DFT results

At the PET-OMat-S+D3(BJ) (machine-learned potential) level, SrPbAsBr (Pmm2) shows a mean atomic volume of 42 Å3/atom. At the PBE+U level, monoclinic Na$_{2}$Ti$_{7}$V$_{2}$O$_{19}$ (C2/m) shows a mean atomic volume of 12 Å3/atom. According to DFT-PBEsol, rhombohedral Li$_{2}$BiNbO$_{6}$ (R$\bar{3}$) has a mean atomic volume of 11 Å3/atom. At the DFT-PBEsol level, rhombohedral ordered Mg$_{0.5}$Zn$_{0.5}$Se (R3m) (+1.5% strain applied along the [11$\bar{2}$0] axis) shows a mean atomic volume of 24 Å3/atom.